Computed values

formula & space group & case & theory & result \\
\hline
tetragonal LuBaTe$_{2}$H & No. 123 & same cell size and shape as BaLuTe$_{2}$F & GGA-PBEsol & shear modulus (Hill average) 25.20 GPa; Young's modulus (Hill average) 62.47 GPa; elastic constant C11 104.9 GPa; elastic constant C12 22.60 GPa; elastic constant C13 9.29 GPa \\
orthorhombic Be$_{2}$Cd$_{3}$Te$_{5}$ & No. 44 & - & GLLB-SC & mean electron effective mass 0.14 m_e \\